r2SCAN + SOC predicts that Na3(CO3)Cl (R-3c) has a r2SCAN gap with the coupling of 4.95 eV. r2SCAN + SOC gives Ba4Ta2O9 (C2/c) a r2SCAN gap with the coupling of 3.96 eV. r2SCAN + SOC gives Ba5HfN4F2 (Amm2) a r2SCAN gap with the coupling of 1.20 eV. r2SCAN + SOC predicts that Cs2S5 (P212121) has a r2SCAN gap with the coupling of 1.94 eV. r2SCAN + SOC gives RaHgBr4 (I41/amd) a r2SCAN gap with the coupling of 2.63 eV. r2SCAN + SOC predicts that K2LiSbBr6 (R-3) has a r2SCAN gap with the coupling of 2.77 eV. r2SCAN + SOC predicts that RbAl(SeO4)2 (P-3m1) has a r2SCAN gap with the coupling of 3.93 eV. r2SCAN + SOC gives SrCaSi2P4 (I-4) a r2SCAN gap with the coupling of 1.65 eV.